* cubic copper disulphide [Pa-3, cubic], V_{Cu}⁰ center, 24-atom cell, S-rich: MACE-MPA-0 (machine-learned potential) formation energy 0.56 eV